Simulation summary

YAgS2 (space group R3m) | hybrid DFT (HSE06) | heat of formation: -1.5 eV/atom
In3Sn (space group #12) | r2SCAN+rVV10 | heat of formation: 0.0 eV/atom